Cs₂Rb₃KTa₂O₈ [R3], (022̄1) surface plane by r2SCAN meta-GGA → surface energy 0.24 J/m2
Mo5GeB2 [I4/mcm] by r2SCAN meta-GGA → formation energy -0.32 eV/atom